DFT results

When Mn2SeS (R-3m, no. 166) is calculated with r²SCAN+rVV10, the degree of spin polarisation of a current flowing in the best direction is 0.0 %, the largest altermagnetic splitting between spin-up and spin-down bands is 0.00 eV and the mean altermagnetic spin-splitting energy ⟨ΔE⟩ is 0.000 eV.
When ReCl5 (C222_1, no. 20) is calculated with r²SCAN+rVV10, the degree of spin polarisation of a current flowing in the best direction is 0.0 %, the largest altermagnetic splitting between spin-up and spin-down bands is 0.00 eV, the mean altermagnetic spin-splitting energy ⟨ΔE⟩ is 0.000 eV and the energy of the lowest non-altermagnetic order relative to the lowest altermagnetic order is -13.4 meV per magnetic atom.
When RuSr2BaO6 (P2_1, no. 4) is calculated with DFT (r2SCAN), the degree of spin polarisation of a current flowing in the best direction is 0.0 %, the largest altermagnetic splitting between spin-up and spin-down bands is 0.00 eV, the mean altermagnetic spin-splitting energy ⟨ΔE⟩ is 0.000 eV and the energy of the lowest non-altermagnetic order relative to the lowest altermagnetic order is -24.3 meV per magnetic atom.
When IrK2Br6 (P4/mnc, no. 128) is calculated with DFT (r2SCAN), the degree of spin polarisation of a current flowing in the best direction is 0.0 %, the largest altermagnetic splitting between spin-up and spin-down bands is 0.00 eV, the mean altermagnetic spin-splitting energy ⟨ΔE⟩ is 0.000 eV and the energy of the lowest non-altermagnetic order relative to the lowest altermagnetic order is -23.1 meV per magnetic atom.
We ran r²SCAN+U on Fe2GeO5 (C2/c) and found that its degree of spin polarisation of a current flowing in the best direction is 0.0 %, its largest altermagnetic splitting between spin-up and spin-down bands is 0.00 eV, its mean altermagnetic spin-splitting energy ⟨ΔE⟩ is 0.000 eV and its energy of the lowest non-altermagnetic order relative to the lowest altermagnetic order is -21.0 meV per magnetic atom.
When NiBaO2 (Cmcm, no. 63) is calculated with DFT (r2SCAN), the degree of spin polarisation of a current flowing in the best direction is 0.0 %, the largest altermagnetic splitting between spin-up and spin-down bands is 0.00 eV and the mean altermagnetic spin-splitting energy ⟨ΔE⟩ is 0.000 eV.
We ran r²SCAN+U on K4ScCr2F12 (Imma) and found that its degree of spin polarisation of a current flowing in the best direction is 0.0 %, its largest altermagnetic splitting between spin-up and spin-down bands is 0.00 eV and its mean altermagnetic spin-splitting energy ⟨ΔE⟩ is 0.000 eV.
When NaMnP (P4/nmm) is calculated with DFT (r2SCAN), the degree of spin polarisation of a current flowing in the best direction is 0.0 %, the largest altermagnetic splitting between spin-up and spin-down bands is 0.00 eV and the mean altermagnetic spin-splitting energy ⟨ΔE⟩ is 0.000 eV.
When CoRbBr3 (P6_3/mmc, no. 194) is calculated with DFT (r2SCAN), the degree of spin polarisation of a current flowing in the best direction is 0.0 %, the largest altermagnetic splitting between spin-up and spin-down bands is 0.00 eV, the mean altermagnetic spin-splitting energy ⟨ΔE⟩ is 0.000 eV and the energy of the lowest non-altermagnetic order relative to the lowest altermagnetic order is -357.9 meV per magnetic atom.
We ran r²SCAN+U on h-FeYO3 (P6_3/mmc, no. 194) and found that its degree of spin polarisation of a current flowing in the best direction is 0.0 %, its largest altermagnetic splitting between spin-up and spin-down bands is 0.00 eV and its mean altermagnetic spin-splitting energy ⟨ΔE⟩ is 0.000 eV.
We ran r²SCAN+U on VMnF7 (C2/m, no. 12) and found that its degree of spin polarisation of a current flowing in the best direction is 0.0 %, its largest altermagnetic splitting between spin-up and spin-down bands is 0.00 eV, its mean altermagnetic spin-splitting energy ⟨ΔE⟩ is 0.000 eV and its energy of the lowest non-altermagnetic order relative to the lowest altermagnetic order is -61.7 meV per magnetic atom.
When FeCl2 (C2/m) is calculated with r²SCAN+U, the degree of spin polarisation of a current flowing in the best direction is 0.0 %, the largest altermagnetic splitting between spin-up and spin-down bands is 0.00 eV and the mean altermagnetic spin-splitting energy ⟨ΔE⟩ is 0.000 eV.